crystal & space group & system & method & result \\
\hline
Sr$_2$NF & Fd$\bar{3}$m & electrons as charge carriers & r²SCAN + SOC & Seebeck coefficient at 600 K (doping 1e+18 per cm³) -470 μV/K; Seebeck coefficient at 600 K (doping 1e+19 per cm³) -275 μV/K; Seebeck coefficient at 600 K (doping 1e+20 per cm³) -111 μV/K \\
Ag$_3$TaSe$_3$S & R3m & - & r2SCAN meta-GGA & refractive indices for light polarised (across c) 2.237; refractive indices for light polarised (along c) 2.265 \\
Ba2BiInS5 & Cmc21 & - & r²SCAN + SOC & undoped conductivity over relaxation time (a, 900 K) 0.00055 ×10¹⁸ per Ω m s; undoped conductivity over relaxation time (b, 900 K) 5.7e-05 ×10¹⁸ per Ω m s; undoped conductivity over relaxation time (c, 900 K) 0.00016 ×10¹⁸ per Ω m s \\
LaAl$_3$O$_6$ & C2/c & electrons as charge carriers & HSE06 + SOC & highest power factor over relaxation time (with a coefficient of at least 100 microvolt per K, 300 K) 2.6 ×10¹⁰ W/(m K² s); highest power factor over relaxation time (with a coefficient of at least 100 microvolt per K, 600 K) 7.6 ×10¹⁰ W/(m K² s); highest power factor over relaxation time (with a coefficient of at least 100 microvolt per K, 900 K) 20 ×10¹⁰ W/(m K² s) \\